First-principles data

According to HSEsol, GeSi3C4 (P3m1) has a calculated band gap of 2.8 eV.